| compound | symmetry | case | method | remark | isotropic ⁷³Ge hyperfine constant [MHz] | anisotropic ⁷³Ge hyperfine coupling constant b (A∥ = a + 2b) [MHz] |
|---|---|---|---|---|---|---|
| zinc-blende Si0.5Ge0.5 | F-43m | point defect V_Si, an ordered alloy, charge +1, spin 1/2, about C3v symmetry, nucleus: Ge with 3 Si at 2.40 to 2.42 Å, 3.78 Å from the atom with the most spin, mean of 3 alike | HSE06 | sensitive to the k-mesh; rough, as it's sensitive to the k-mesh; the isotropic part lacks core polarization | -21.7 | -1.99 |